Q: What does r2SCAN+rVV10//rev-vdW-DF2 give for cyclo[C(CC)CCC(CH)CHCH] adsorbed on Ru(10-15) (remark: the same calculation in rev-vdW-DF2 missed its lab check)?
A: The formation energy (reference species: CH$_4$(g), H$_2$(g)) is 10.08 eV.

Q: What does rev-vdW-DF2 give for CHOH adsorbed on Si-terminated C54-TiSi2(111) (remark: this method missed its lab check)?
A: The formation energy w.r.t. CH$_4$(g) + H$_2$O(g) + H$_2$(g) is 1.84 eV.

Q: What does r2SCAN+rVV10//rev-vdW-DF2 give for SiCl on Ni/Si-terminated NiSi(111) (remark: the same calculation in rev-vdW-DF2 missed its lab check)?
A: The formation energy w.r.t. SiH$_4$(g) + HCl(g) + H$_2$(g) is -2.06 eV.

Task: estimate the DD-PBE0 result for interstitial Cl in amorphous InGaZnO4 (cooled at 270 K/ps) (at a site where it rests at charge -1 as a chloride ion, with Cl bonded to Zn at 2.34 Å, In at 2.53 Å, Fermi level at the conduction band minimum, against ½Cl2) (remark: a learned potential made the glass; not checked against measurements; one site in one model).
Answer: charged-state formation energy (q = -1) -1.61 eV

Task: estimate the DFT-HSE06 result for interstitial H near the interface of amorphous HfO2 on amorphous In2O3 (0.5 Å into the amorphous HfO2 from interface 2, bonded to 1 O at charge +1, bonded to 2 In at charge -1, Fermi level at the VBM of amorphous In2O3, against H2 molecules) (remark: one site in one model; its depth differs with its charge; not checked against measurements).
Answer: ΔH$_f$ (q = +1) -2.85 eV and ΔH$_f$ (q = -1) 4.03 eV

Task: estimate the DFT-r2SCAN result for a Si vacancy near the interface of pseudomorphic Si0.5Ge0.5 on Si(001) (7.7 Å into the Si0.5Ge0.5 from interface 1, at a site bonded to 2 Ge + 2 Si, Fermi level at the VBM of Si0.5Ge0.5, against Si) (remark: one site in one model; not checked against measurements).
Answer: ΔH$_f$ (q = 0) 2.92 eV, ΔH$_f$ (q = -1) 3.10 eV and ΔH$_f$ (q = -2) 3.51 eV

Q: What does RPBE//rev-vdW-DF2 give for CF$_3$C(O)CC(CF$_3$)O on Rh(111) (remark: the same calculation in rev-vdW-DF2 missed its lab check)?
A: The ΔE$_{form}$ (ref. H$_2$O(g), CH$_4$(g), HF(g), H$_2$(g)) is 12.09 eV.

Q: What does HISS give for C on Si's site near the interface of SiO2 on 4H-SiC(1-100) (5.5 Å into the 4H-SiC from interface 1, at a site bonded to 4 C, Fermi level at the VBM of 4H-SiC, against graphite and Si) (remark: one site in one model; not checked against measurements)?
A: The ΔH$_f$ (q = 0) is 4.12 eV.